First-principles data

trigonal In5AlN6 (P31m)
functional: DFT (PBEsol)
density: 6.538 g cm⁻³
mean nearest-neighbour distance: 2.042 Å
unit cell dimension a: 5.994 Å
unit-cell edge length c: 5.592 Å
mean bond length at the Al site for 4-fold coordination: 1.913 Å
mean bond length at the In site for 4-fold coordination: 2.157 Å